Computed values

Formula  Space group  Theory  Volume [Å³/atom]
KLiSnTe2 (potassium lithium tin telluride)  Pnma, No. 62  r2SCAN+rVV10  32.8
CsFe2O4  P1  HSE06 hybrid DFT  19.6
Ba2GdCu4O8  Cmmm  r2SCAN meta-GGA  13.5
MnFeO3(OH)  Pmn21  r2SCAN+U  8.7